Calculated properties

Compound & Space group & System & Theory & Remark & IP (HSE06, most stable facet) [eV] & HSE06 electron affinity [eV] \\
\hline
Ba2BiRhO5 (barium bismuth rhodium oxide) & Cmcm & (001) facet & HSE06, as a correction to r2SCAN+rVV10 & from the mean of two faces 0.7 eV apart; the crystal distorts in a learned potential & 3.18 & 1.91 \\
Cs2Mg3O4 (cesium magnesium oxide) & Ibam & (001) facet & HSE06, as a correction to r2SCAN & - & 2.79 & -2.01 \\
TlIn7P8S32(100) slab & P2 & - & HSE06, as a correction to r2SCAN+rVV10 & - & 7.22 & 4.31 \\
SrGa2Br6 (strontium gallium bromide) & R3 & (0001) facet & HSE06, as a correction to r2SCAN+rVV10 & - & 7.27 & 3.15 \\